The band of the Si-O stretch of O bonded to Si and two Zr (mixed with the skeletal bend at Si bonded to three C and O; one mode per cell) at the reacting site after the step SiMe3(NMe2) → SiMe3* + NMe2* on adsorbate-free monoclinic ZrO2(-111) (slab model with a cell area of 1.3 nm²) was studied in GGA-PBEsol (remark: not checked against measurements; the product may have lower forms), where its absolute IR intensity A per cell (E-field perpendicular to the surface) equals 170 km/mol.
Within rev-vdW-DF2, AlI* on Al/Cu-terminated η2-CuAl(001), Miller indices in the b < c < a setting (remark: this method missed its lab check) is found to have a ΔE_ads (negative for stable adsorption) of -2.11 eV and an E_form (ref. Al(s), HI(g), H2(g)) of -1.61 eV.
An O atom (bonded to 3 Ga at 1.86 to 1.93 Å) (the lower in coupling of 2 such) in a-Ga2O3 (defect-free, melt-quenched sample 6) was studied in LAK on r2SCAN geometries (remark: such values missed their lab check; a learned potential made the glass), where its ¹⁷O quadrupole coupling C_Q (eQV_zz/h) equals 5.14 MHz.
Within HSE06 on r2SCAN geometries, a Ga atom (with a share of the trapped electrons; neighbours O at 1.88, 1.97 and 2.03 Å; nearest metal Ga at 2.52 Å; 1.51 Å from the defect) at an O vacancy with one H 2.2 Å away (charge -1; as H on metal; the missing O was bonded to 3 Ga; the metals nearest to the vacant site are Ga at 1.5 Å, Ga at 1.6 Å, Ga at 2.2 Å, In at 3.2 Å and Ga at 3.4 Å) in amorphous In-Ga mixed oxide with a molar In-to-Ga ratio of 1:5 (remark: such values missed their lab check; a learned potential made the glass; metals trap two of the electrons, and in HSE06 such forms are almost never as stable as charge +1) is found to have a ⁷¹Ga quadrupolar coupling constant C_Q of 24.8 MHz and an asymmetry η_Q of the quadrupole coupling tensor of 0.71.
Within r2SCAN molecular dynamics, the recoil ejection of N from the surface of AlN(0001) surface with F at three-quarter coverage with respect to the top Al layer (N knocked outward at 0° to the surface normal, starting 2.23 Å below the highest atom, 4 N-Al bonds to the substrate, 1.00 nm² supercell at 0 K) (remark: not checked against measurements; from the kinematics of one elastic head-on hit from behind, so not a sputtering threshold) is found to have an E_min for He ions to deliver the threshold recoil of 20.7 eV, an E_min for Ne ions to deliver the threshold recoil of 14.8 eV, an E_min for Ar ions to deliver the threshold recoil of 18.6 eV, an E_min for Kr ions to deliver the threshold recoil of 29.1 eV, an E_min for Xe ions to deliver the threshold recoil of 41.0 eV and an incident e⁻ energy at the onset of ejection by direct momentum transfer of 84.3 keV.
Within PBEsol ΔSCF on r2SCAN+rVV10 geometries, a C atom (bonded to H, 2 C and Co; one of 2 alike) of intact adsorbed CoCp(CO)2 on pristine aluminum (111) substrate (at a coverage of 0.91/nm²) (remark: not checked against measurements; partly dissociated, with a bond stretched by over 18%) is found to have a core-level C 1s binding-energy shift (relative to C bonded to H, 2 C and Co in gaseous CoCp(CO)2, after adding the adsorbate-free surface's work function) of -2.56 eV.
Within rev-vdW-DF2, Pt(CH3)2(CO)2/PtSi(011) (b < a < c setting, Si-terminated) with 5.7 Cl/nm² preadsorbed (periodic surface cell of 1.58 square nanometres) (remark: this method missed its lab check on clean surfaces; the surface itself rearranges) is found to have a ΔE_ads (negative for stable adsorption) of -0.38 eV.
the reaction AlH(N(CH3)2)* → Al(N(CH3)2)* + H* on Al-terminated D023-ZrAl3(110) was studied in rev-vdW-DF2 (remark: this method puts whole depositions too far uphill), where its energy change of the surface reaction, each species adsorbed on its own equals 0.32 eV.
The reaction N-H* + W(NtBu)2(NMe2)2 → N-W(NtBu)(NHtBu)(NMe2)2* (addition across a double bond) on β-Si3N4(0001) with 6.0 NH2 and 6.0 NH per nm² (1.50 nm² cell) was studied in RPBE//r2SCAN+rVV10 (remark: not checked against measurements), where its pre-reaction adsorption energy (negative = energetically favorable) equals 0.56 eV, its product energy relative to the isolated reactants equals 2.84 eV and its reaction energy from the separated reactants to the product, at the best site found equals 2.40 eV.
Within r2SCAN on r2SCAN+rVV10 geometries, a C atom (bonded to 3 H and Al, and to W of the surface) of intact adsorbed AlMe2(OiPr) on bare W(110) (coverage 0.88 per nm²) (remark: at best metastable, as a reacted form is lower) is found to have a Bader atomic charge q(C) in the electronic ground state of -0.76 e, a net Bader charge of the core-ionized carbon atom, core-hole charge included of -1.42 e and a ΔN_Bader of the adsorbate (core-hole state minus ground state, overestimates charge transfer) of 0.73.
Within RPBE, a single Co adatom on Cu(100) with Ge in a quarter of its top layer (remark: not checked against measurements; the adatom is metastable, as it's lower once it enters or rearranges the surface; the added element's arrangement is assumed) is found to have a lowest-barrier direction's hop activation energy of 0.705 eV and an E_exch, barrier for swapping with a top-layer atom of 0.182 eV.
Within LAK on r2SCAN geometries, an O atom (bonded to 2 In and 2 Ga; 2.64 Å from the defect) at an O vacancy holding one H (charge +1; as H on metal; the missing O was bonded to 3 Ga; nearest metals Ga at 1.9 Å, Ga at 2.3 Å, Ga at 2.7 Å, Ga at 2.9 Å and Ga at 2.9 Å) in amorphous In-Ga oxide (In:Ga = 1:2) (remark: such values missed their lab check; a learned potential made the glass) is found to have a ¹⁷O quadrupole coupling C_Q (eQV_zz/h) of -1.42 MHz.
Zn solute in orthorhombic IrSi (space group Pnma) (chemical potentials bounded by the elemental phases or spontaneous vacancy formation, competing compounds not considered) was studied in r²SCAN (remark: this method missed its lab check), where its equilibrium activation energy for diffusion by the Si vacancy mechanism, relative to its most stable site (Ir-rich limit) equals 2.82 eV and its equilibrium E_a for Si-vacancy-assisted diffusion from the ground-state site, Si-rich equals 6.41 eV.
bulk AlSb (F-43m) in which Sn substitutes for 6.25% of the Al (N_Sn = 1.1×10²¹ cm⁻³) (neutral dopants periodically arranged on sites of -43m symmetry, undoped lattice constants from r2SCAN+rVV10) was studied in r²SCAN (remark: not checked against measurements), where its average first-shell distance around tin equals 2.862 Å, its magnitude of the Sn off-centring from the lattice site equals 0.00 Å and its ⟨d_NN⟩ of the replaced atom in the pure host equals 2.667 Å.
An O atom (bonded to 4 In; 3.26 Å from the defect) at an O vacancy holding one H (charge +1; as H on metal; the missing O was bonded to 4 In; nearest metals In at 2.3 Å, In at 2.4 Å, In at 2.5 Å, In at 2.6 Å and In at 3.5 Å) in a-In2O3 was studied in LAK on r2SCAN geometries (remark: such values missed their lab check; a learned potential made the glass), where its ¹⁷O quadrupole coupling C_Q (eQV_zz/h) equals -0.71 MHz.
Within r2SCAN on HSE06 geometries, the (Ga_As–O_As) defect complex in GaAs (charge 0, spin 1/2, about C1 symmetry, nucleus: O with 3 Ga at 1.98 to 2.03 Å, part of the defect, 3.97 Å from the atom with the most spin) (remark: in a test radical the isotropic part was over 25% off the all-electron value) is found to have an isotropic ¹⁷O hyperfine constant A_iso of 2.45 MHz and an axial component of the ¹⁷O hyperfine tensor, (A∥ − A_iso)/2 of 0.26 MHz.
the second transition state in the aqueous cleavage of the Si-O bond of SiH(OSiH3)2-OSiH3 (a cluster model of hydrogen silsesquioxane) by HF2⁻ (3 further explicit waters, etchant at 1 mol/L, associative path; at this point: 2 H transfers) was studied in ωB97M-V/SMD//B3LYP-D4, where its bond order (Wiberg) of the Si–O linkage to the departing fragment equals 0.67, its central Si atomic charge (IAO) equals 1.66 e and its partial charge on the leaving oxygen from intrinsic atomic orbital analysis equals -1.00 e.
An In atom (bonded to 6 O; to 7 O without the defect; 2.91 Å from the defect) at interstitial H (charge +1; as a hydroxyl; nearest metals Zn at 2.5 Å, In at 2.6 Å, In at 2.7 Å, In at 2.9 Å and In at 3.1 Å) in amorphous In-Zn oxide (In:Zn = 5:1) was studied in r²SCAN (remark: such values missed their lab check, which had only other elements; a learned potential made the glass; the sign means little, as η is near 1), where its ¹¹⁵In nuclear quadrupole coupling constant (C_Q) equals -244 MHz and its asymmetry η_Q of the quadrupole coupling tensor equals 0.96.
Within HSE06 at r2SCAN's lattice, C on Si's site next to vanadium (V, which isn't a vacancy) on Si's site in 4H-SiC (space group P63mc) (4H polytype, charge +1, Cs symmetry, local vibrational mode: the 3rd highest of 6 found about its light atoms, in a phonon gap) (remark: its lab check passed, but had no case like this; the defect has a further local mode, which wasn't calculated) is found to have a harmonic vibrational wavenumber of 729 cm⁻¹.
the aqueous cleavage of the Si-N bond of Si(OSi(OH)3)(OH)2-NHSiH3 (a cluster model of nitride with silica on it) by water (helped by NH3) (3 further explicit waters, etchant at 1 mol/L, associative path) was studied in LC-ωPBE-D3(BJ)/SMD//B3LYP-D4 (remark: this method missed its lab check), where its ΔG of the reactant complex vs. separated reactants (25 °C) equals 12.2 kJ/mol, its Gibbs free energy difference ΔG at 25 °C of transition state 1 (Si-O formation accompanied by H transfer) with respect to the sum of the isolated reactants equals 52.4 kJ/mol, its Gibbs free energy of the first intermediate (adduct) relative to the separated reactants at 25 °C equals 34.8 kJ/mol, its Gibbs free energy of the second transition state (H transfer) relative to the separated reactants at 25 °C equals 55.6 kJ/mol, its Gibbs free energy of the second intermediate (adduct) relative to the separated reactants at 25 °C equals 20.7 kJ/mol and its Gibbs free energy of the product complex relative to the separated reactants at 25 °C equals -14.3 kJ/mol.
Within r2SCAN with HSE06 band edges, B on O's site in Zn2SnO4 (space group P4122) (on the 8d site with 2 Zn + 2 Sn neighbours at a mean 2.11 Å) (remark: an unsure finite-size correction) is found to have a zero-phonon line for hole capture in charge state +4 of 1.68 eV, a d_FC (hole capture, initial charge state +4) of 1.25 eV, a ⟨ħω⟩ (h⁺ capture, initial q = +4) of 44 meV, a lower bound to the Huang-Rhys S factor for hole capture at a centre in charge state +4 of 28.3 and a classical hole capture barrier from the configuration coordinate diagram (initial charge +4) of 0.04 eV.
Within RPBE//rev-vdW-DF2, RhCl(PF3)2(a) → RhCl(PF3)(a) + PF3(a) on oxygen-precovered rhodium (111) at 10.2 O nm⁻² (periodic surface cell of 1.57 square nanometres) (remark: the barrier may be too high, as the path starts above the reactants' lowest state) is found to have an activation energy from the adsorbed reactant of 1.56 eV, an apparent activation barrier, referenced to the gas-phase reactant of 1.44 eV and a ΔE_a,app (covered − clean), with gas-phase reference states of 2.85 eV.
Within a mean-field microkinetic model on rev-vdW-DF2 (worse than guessing on published processes), thermal (non-plasma) ALD of Mo2N on the Mo/N-terminated β-Mo2N(001) surface, Mo(C6H6)2 first, then NH3 (doses: 10 Pa for 2 s then 100 Pa for 10 s, with 5 s purges) (remark: this model missed its lab check; the model lacks some of a nitride's states, so a lack of growth may be false; the model has no sink for the precursor's carbon, so any that stays limits growth; saturation is unsure, as dense layers rebuild the surface; no growth of Mo2N, with solid C favoured; that may be false, as this functional puts deposition too far uphill; not yet steady) is found to have a net Mo atom uptake per ALD cycle at 300 °C of 0.00 atoms/nm² and a net N atom uptake per ALD cycle at 300 °C of 0.00 atoms/nm².
The reaction SiH2I2(g) → SiH2I* + I* (dissociative adsorption; SiH2I goes to the Si rest atom and I to the Si adatom) at an adatom and the nearest rest atom (bare Si and bare Si) on clean Si(111)-(2×2) with adatoms (1.54 nm² simulation cell) was studied in rev-vdW-DF2//r2SCAN+rVV10 (remark: r2SCAN+rVV10 missed its lab check on barriers), where its activation energy from the adsorbed state equals 0.28 eV, its ΔE‡ measured from the infinitely separated reactants equals -0.34 eV, its activation energy for the back reaction equals 1.93 eV and its overall kinetic barrier (largest cumulative energy climb between any state and a later one) equals 0.28 eV.